## CsBiSiS4 in P21/c
DFT (r2SCAN) results
depth of the hole polaron level: 1.53 eV
self-trapping energy for holes: 0.53 eV

## Sr2Ga2O5 in Pbca
r2SCAN+rVV10 results
depth of the hole polaron level: 2.00 eV
self-trapping energy for holes: 0.808 eV

## xenotime-type ScAsO4
DFT (r2SCAN) results
depth of the hole polaron level: 2.06 eV
self-trapping energy for holes: 0.54 eV
depth of the self-trapped hole level on O: 2.06 eV

## Li2CdGeO4 in Pmn21
DFT (r2SCAN) results
depth of the hole polaron level: 2.15 eV
self-trapping energy for holes: 0.659 eV

## Zr3TiO8 in I-42m
DFT (r2SCAN) results
depth of the hole polaron level: 1.48 eV
self-trapping energy for holes: 0.44 eV

## InOBr in Pmmn
r2SCAN+rVV10 results
depth of the hole polaron level: 1.42 eV
self-trapping energy for holes: 0.402 eV

## LiMgGaF6 in P42nm
r2SCAN+rVV10 results
depth of the hole polaron level: 3.92 eV
self-trapping energy for holes: 1.564 eV

## ReO2F3 in Cmce
r2SCAN+rVV10 results
depth of the hole polaron level: 2.06 eV
self-trapping energy for holes: 0.87 eV